Computed values

compound; symmetry; case; functional; remark; result
alpha-Al2O3; R-3c; Ge on Al's site next to Si on Al's site, in its lowest form at each charge; HSE06 hybrid DFT; "the pair may not be bound; not checked against measurements"; "hydrostatic strain-induced shift in formation energy for charge state q = +2 at ΔV/V = -1.5%, with EF at the valence band maximum 1 meV; hydrostatic strain-induced shift in formation energy for charge state q = +2 at ΔV/V = +1.5%, with EF at the valence band maximum 1 meV; change in defect formation energy at -2% biaxial strain in the (001) plane for charge state +2, with the Fermi level at the VBM 106 meV; change in defect formation energy at +2% biaxial strain in the (001) plane for charge state +2, with the Fermi level at the VBM 332 meV; strain-induced shift in formation energy for the lowest-energy defect orientation, uniaxial stress along [100], -1% strain, q = +2, EF = E_VBM 19 meV; strain-induced shift in formation energy for the lowest-energy defect orientation, uniaxial stress along [100], +1% strain, q = +2, EF = E_VBM 58 meV"
4H-SiC; P63mc; P on Si's site next to interstitial N, in its lowest form at each charge; HSE06 hybrid DFT; "the pair may not be bound; not checked against measurements"; "hydrostatic strain-induced shift in formation energy for charge state q = +2 at ΔV/V = -1.5%, with EF at the valence band maximum 180 meV; hydrostatic strain-induced shift in formation energy for charge state q = +2 at ΔV/V = +1.5%, with EF at the valence band maximum -172 meV; change in defect formation energy at -2% biaxial strain in the (001) plane for charge state +2, with the Fermi level at the VBM 599 meV; change in defect formation energy at +2% biaxial strain in the (001) plane for charge state +2, with the Fermi level at the VBM -310 meV; strain-induced shift in formation energy for the lowest-energy defect orientation, uniaxial stress along [100], -1% strain, q = +2, EF = E_VBM 133 meV; strain-induced shift in formation energy for the lowest-energy defect orientation, uniaxial stress along [100], +1% strain, q = +2, EF = E_VBM -110 meV"
wurtzite AlN; P63mc; Be on Al's site next to Ge on Al's site, in its lowest form at each charge; HSE06 hybrid DFT; "the pair may not be bound; not checked against measurements"; "hydrostatic strain-induced shift in formation energy for charge state q = -2 at ΔV/V = -1.5%, with EF at the valence band maximum 102 meV; hydrostatic strain-induced shift in formation energy for charge state q = -2 at ΔV/V = +1.5%, with EF at the valence band maximum -110 meV; change in defect formation energy at -2% biaxial strain in the (001) plane for charge state -2, with the Fermi level at the VBM 249 meV; change in defect formation energy at +2% biaxial strain in the (001) plane for charge state -2, with the Fermi level at the VBM -369 meV; strain-induced shift in formation energy for the lowest-energy defect orientation, uniaxial stress along [100], -1% strain, q = -2, EF = E_VBM 57 meV; strain-induced shift in formation energy for the lowest-energy defect orientation, uniaxial stress along [100], +1% strain, q = -2, EF = E_VBM -67 meV"